First-principles data

- anticotunnite lithium oxide, Zn-for-Li substitution, 4c site (0.14, 0.25, 0.58): r²SCAN with HSE06 band edges unpaired electrons (charge +1) 0.00, unpaired electrons (charge -1) 0.00, unpaired electrons (charge -2) 1, unpaired electrons (charge -3) 2
- triclinic C2H6K3O8P [P-1], (010) slab, O-terminated, with K beneath: r²SCAN+rVV10 outer atoms move out from slab middle (O) -0.11 Å
- trigonal Mo2C (dimolybdenum carbide) [P-31m], Se at infinite dilution: r2SCAN (remark: it replaces C) heat of solution at saturation 4.26 eV, change of volume 14.3 Å³ per solute atom
- monoclinic Ca2CrNbO6 [P21/c], (001) slab, terminated by 2 O, with CrNb beneath, from the bulk band edges: r²SCAN+U electron affinity 2.98 eV